DFT results

- Al vacancy near the interface of a SiO2 layer on the polar faces of Al0.25Ga0.75N, at 3.1 Å into Al0.25Ga0.75N off interface 1, the Al0.25Ga0.75N (0001) metal-polar face bordering SiO2, with bonds to 4 N: HSE06 (remark: one site in one model; not converged with the cell's size; this method missed its lab check) trap energy ET − EV for the -1/-2 transition, with respect to the Al0.25Ga0.75N valence band 1.87 eV, EC − Et (-1/-2, Al0.25Ga0.75N) 1.85 eV, Et − Ev (-1/-2), a-SiO2 2.81 eV, CTL (-1/-2) depth below the a-SiO2 CBM 4.66 eV
- Se-substituted N dangling bond with two Si back-bonds near the Si3N4/polar Al0.25Ga0.75N interfaces, 3.3 Å into the a-Si3N4 layer from interface 1 with the (0001) metal face of Al0.25Ga0.75N: TASK (remark: one site in one model; one charge is only metastable; the glass itself may hold the carrier; involves a charge at which the stack's own anions bond to each other; the carrier is trapped on other atoms nearby; the same calculation in HSE06 missed its lab check) trap energy ET − EV for the +2/+1 transition, with respect to the Al0.25Ga0.75N valence band 0.40 eV, trap energy ET − EV for the +2/0 transition, with respect to the Al0.25Ga0.75N valence band 0.41 eV